Formula & System & Functional & Remark & EB(Rh 3d5/2) (EF = 0, calibrated to one experimental line) [eV] & EB(Rh 3d5/2) − EB(substrate Rh 3d5/2) [eV] \\
\hline
bare Rh(111) & surface Rh atom (bonded to 9 Rh, and to Cl and W of the adsorbate; 0.1 Å above the adsorbate-free surface's top heavy atom) beside reacted WOCl4 (split into Cl2OW (on Rh) and 2 × Cl (on Rh)), coverage 1.01 per nm² & RPBE ΔSCF on r²SCAN+rVV10 geometries & its lab check passed, but had no case like this; other products may be lower & 307.10 & -0.12 \\